Calculated properties

silicon, substitutional C impurity next to Cl at an interstitial site, in the q = +1 charge state by r²SCAN (remark: such values missed their lab check; one k-point can split like atoms by about 0.3 eV; the frozen core may make Si's shifts 10 to 20% too large) -> initial-state Si 2p core-level binding energy shift relative to the pristine crystal for an atom 4.3 Å from the defect center 0.35 eV, initial-state Si 2p core-level binding energy shift relative to the pristine crystal for an atom 4.6 Å from the defect center 0.39 eV, initial-state Si 2p core-level binding energy shift relative to the pristine crystal for an atom 4.7 Å from the defect center 0.26 eV, initial-state Si 2p core-level binding energy shift relative to the pristine crystal for an atom 5.2 Å from the defect center 0.36 eV
4H-silicon carbide, C self-interstitial next to O at an interstitial site, 4H host, defect of charge 0 at the C site having 4 Si atoms between 1.88 and 1.90 Å away by r²SCAN (remark: such values missed their lab check; the frozen core may make Si's shifts 10 to 20% too large) -> initial-state Si 2p core-level binding energy shift relative to the pristine crystal for an atom 1.3 Å from the defect center -0.10 eV, initial-state Si 2p core-level binding energy shift relative to the pristine crystal for an atom 2.3 Å from the defect center -0.28 eV, initial-state Si 2p core-level binding energy shift relative to the pristine crystal for an atom 2.6 Å from the defect center -0.26 eV, initial-state Si 2p core-level binding energy shift relative to the pristine crystal for an atom 2.8 Å from the defect center 0.57 eV, Si 2p binding energy shift from the defect-free crystal in the initial-state approximation, for one atom 3.0 Å from the defect centre (lower value of 2 site types at this distance) -0.26 eV, Si 2p BE shift vs. defect-free bulk in the initial-state approximation (single atom 3.0 Å from the defect centre, higher-valued of 2 environments at this distance) 0.13 eV
alpha-quartz SiO2 [P3221], Hf on Si's site next to interstitial H, charge -1 by r²SCAN (remark: such values missed their lab check; the frozen core may make Si's shifts 10 to 20% too large) -> initial-state Si 2p core-level binding energy shift relative to the pristine crystal for an atom 2.2 Å from the defect center -1.51 eV, initial-state Si 2p core-level binding energy shift relative to the pristine crystal for an atom 3.0 Å from the defect center -1.29 eV, initial-state Si 2p core-level binding energy shift relative to the pristine crystal for an atom 3.5 Å from the defect center -0.81 eV, initial-state Si 2p core-level binding energy shift relative to the pristine crystal for an atom 3.8 Å from the defect center -1.01 eV, initial-state Si 2p core-level binding energy shift relative to the pristine crystal for an atom 4.1 Å from the defect center -1.04 eV